Simulation summary

Crystal & Space group & Case & Functional & Result & experiment \\
\hline
Ga2Os2Ti & I4/mmm & - & r2SCAN meta-GGA & density 13.24 g/cm³; energy above competing phases 14 meV/atom; cohesive energy 5.79 eV/atom & - \\
BaAu5 & P6/mmm & - & r2SCAN meta-GGA & density 13.96 g/cm³; energy above competing phases -39 meV/atom; cohesive energy 3.68 eV/atom; states at Fermi level 0.48 per eV per atom & - \\
Pt3Cu2Zn & Cmmm & - & r2SCAN meta-GGA & density 15.73 g/cm³; energy above competing phases 4 meV/atom; cohesive energy 4.72 eV/atom; states at Fermi level 0.38 per eV per atom & - \\
Ni4Si8H & P4mm & no spin & r2SCAN meta-GGA & density 4.77 g/cm³; cohesive energy 4.67 eV/atom; states at Fermi level 0.33 per eV per atom & - \\
Sn3CuOs2Nb3 & Cc & - & r2SCAN meta-GGA & density 10.13 g/cm³; energy above competing phases -4 meV/atom; cohesive energy 5.64 eV/atom & - \\
Re2ScBC & Cmcm & - & r2SCAN meta-GGA & density 11.65 g/cm³; cohesive energy 6.97 eV/atom; states at Fermi level 0.307 per eV per atom & - \\
CaZn25OS25 & R3 & - & r2SCAN meta-GGA & density 4.08 g/cm³; cohesive energy 3.26 eV/atom & - \\
BiCaO2I & Cmcm & - & r2SCAN meta-GGA & density 6.24 g/cm³; energy above competing phases -82 meV/atom; cohesive energy 4.26 eV/atom & - \\
tetragonal sodium aluminum hydride & - & - & rev-vdW-DF2 & density 1.31 g/cm³; energy above competing phases -21 meV/atom & density = 1.28 g/cm³ (tetragonal) \\
PdSr2O3 & Immm & - & r²SCAN+rVV10 & density 6.13 g/cm³; energy above competing phases -39 meV/atom; cohesive energy 5.15 eV/atom & density = 6.06 g/cm³ (X-ray density, X-ray powder diffraction) \\
Ni2FeP & I-4 & - & r2SCAN meta-GGA & density 7.70 g/cm³; energy above competing phases -18 meV/atom; cohesive energy 4.75 eV/atom; states at Fermi level 0.43 per eV per atom & - \\
rubidium lead fluoride & R3c & - & r2SCAN meta-GGA & density 5.66 g/cm³; energy above competing phases 15 meV/atom; cohesive energy 3.93 eV/atom & - \\
PtK2As2 & Cmcm & - & r²SCAN+rVV10 & density 5.15 g/cm³; energy above competing phases 8 meV/atom; cohesive energy 3.41 eV/atom & - \\
AgPt7 & Fm-3m & - & DFT (PBE) & density 19.39 g/cm³; cohesive energy 5.16 eV/atom; states at Fermi level 1.36 per eV per atom & - \\
beta-NiZrH & Cmcm & - & r²SCAN+rVV10 & density 7.38 g/cm³; energy above competing phases 82 meV/atom; cohesive energy 4.88 eV/atom; states at Fermi level 0.45 per eV per atom & - \\
lanthanum dialuminide & I41/amd & - & r2SCAN meta-GGA & density 4.16 g/cm³; energy above competing phases 38 meV/atom; cohesive energy 4.21 eV/atom; states at Fermi level 0.70 per eV per atom & LaAl2 (Fd-3m): density = 4.74 g/cm³ (X-ray density) \\
Pt2IrB2 & R-3m & - & r2SCAN meta-GGA & density 16.61 g/cm³; cohesive energy 6.38 eV/atom; states at Fermi level 0.361 per eV per atom & - \\
Hg2PCl2 & P21/c & - & r2SCAN meta-GGA & density 6.83 g/cm³; energy above competing phases -20 meV/atom; cohesive energy 1.97 eV/atom & - \\
NbYN2Br2 & P2/c & - & r²SCAN+rVV10 & density 4.68 g/cm³; cohesive energy 5.58 eV/atom & - \\
TbNa3Cl6 & P21/c & - & r²SCAN+rVV10 & density 3.00 g/cm³; energy above competing phases 13 meV/atom & - \\
TiBr & R-3m & - & r²SCAN+rVV10 & density 4.98 g/cm³; cohesive energy 4.18 eV/atom; states at Fermi level 0.25 per eV per atom & - \\
SnSrS3 & Pnma & - & r2SCAN meta-GGA & density 4.37 g/cm³; energy above competing phases 4 meV/atom; cohesive energy 4.08 eV/atom & - \\
ThGeS & I4/mmm & - & r²SCAN+rVV10 & density 8.37 g/cm³; energy above competing phases -103 meV/atom; cohesive energy 6.11 eV/atom; states at Fermi level 0.22 per eV per atom & ThGeS (tetragonal, P4/nmm): density = 8.32 g/cm³ (powder, directly measured density) \\
Ra2CaO6 & C2/c & - & r²SCAN+rVV10 & density 6.80 g/cm³; energy above competing phases 57 meV/atom; cohesive energy 4.57 eV/atom & - \\